{"formula": "ordered CdGa4P4Se0.5S0.5", "sg": "Pm", "xc": "HSE", "mixing energy relative to CdGa4P4S and CdGa4P4Se in the R3m structure [meV per atom]": 0.315}